We ran SCAN on Li2Al2Se3S (Pm) (remark: doubtful: it includes the strain energy of another functional's geometry) and found that its energy of mixing from LiAlS2 and LiAlSe2 in the R3m structure is -15.75 meV/atom.